{"compound": "tetragonal Ga7 La2 Pd1", "space_group": "P4mm, tetragonal", "method": "DFT-r2SCAN", "calculated density [g/cm3]": 7.19, "energy above the lowest-energy combination of other phases [meV per atom]": -3, "energy of cohesion [eV/atom]": 3.89, "density of states at the Fermi level [per eV per atom]": 0.27}
{"compound": "tetragonal Hf3 Ir1", "space_group": "I-42m, tetragonal", "method": "DFT-r2SCAN", "calculated density [g/cm3]": 15.03, "energy above the lowest-energy combination of other phases [meV per atom]": 28, "energy of cohesion [eV/atom]": 7.13, "density of states at the Fermi level [per eV per atom]": 0.95}